Calculated properties

amorphous MoO3 with 4.1 OH per nm² (a model of molybdenum's native oxide), reaction [C2H5O]* + HfCl4 → Cl* + [C2H5O]HfCl3 at a full inhibitor layer of ethanol (bound by EtOH + OH* → C2H5O* + H2O; 3.4 per nm²), 1.46 nm² cell by HSE06-D3(BJ)//r²SCAN+rVV10 (remark: not checked against measurements; one patch of a glass that a learned potential made) -> reaction energy from the separated reactants to the adsorbed products -1.01 eV, net reaction energy with reactants and products at infinite separation 0.01 eV
alpha-cristobalite SiO2(101) with 4.9 surface OCH3 sites/nm², reaction MoOCl4 → MoOCl4* (with its Mo=O added across a bond of the surface's Si, which opens), supercell area of 1.63 nm² by r²SCAN+rVV10 (remark: not checked against measurements) -> reaction energy from the separated reactants to the adsorbed products 0.84 eV
amorphous Al2O3 film surface with an areal OH density of 7.2/nm², reaction GaCl3 → GaCl2* + Cl* at a full inhibitor layer of aniline (bound by aniline + OH* → C6H6N* + H2O; 4.5 per nm²), less one molecule per cell,, supercell area of 1.11 nm² by optB88-vdW//r²SCAN+rVV10 (remark: not checked against measurements; one patch of a glass that a learned potential made; the slab has a lower form) -> reaction energy from the separated reactants to the adsorbed products -1.48 eV
amorphous InGaZnO4 film surface with an areal OH density of 6.9/nm², reaction Hf(OtBu)4 → Hf(OtBu)3* + OtBu* (with one of the surface's OH pulled off it and onto the Hf in the product's settled form; Hf(OtBu)4 = tetrakis(tert-butoxo)hafnium), supercell area of 2.33 nm² by rev-vdW-DF2//r²SCAN+rVV10 (remark: not checked against measurements; one patch of a glass that a learned potential made; the slab has a lower form) -> E(adsorbed products) − E(separated reactants), with the surface annealed -1.41 eV